Simulation summary

We ran HSE on V7Ru (space group I4/mmm, #139) (-1.5% uniaxial strain parallel to [001]) and found that its computed band gap is 0.00 eV.
We ran BEEF-vdW on In2SnSe (space group Fdd2) and found that its computed band gap is 0.00 eV.
When Ti2Al2WRu3 (space group P4mm, #99) is calculated with rev-vdW-DF2, the computed band gap is 0.00 eV.
We ran HSE06+D3(BJ) on Hf2ZrSe4Te2 (space group Cm) (at 2 GPa) (remark: doubtful) and found that its computed band gap is 0.22 eV.